Computed values

According to RPBE ΔSCF on r2SCAN+rVV10 geometries, a C atom (in C5CrO5; bonded to O and Cr; one of 2 alike) of reacted Cr(CO)6 (split into C5CrO5 (on Al and Ru) and CO (on Al and Ru)) on bare RuAl(110) (coverage 1.00 per nm²) (remark: its lab check passed, but had no case like this; other products may be lower) has a C 1s BE (vs. E_F, one-point calibration to experiment) of 285.45 eV.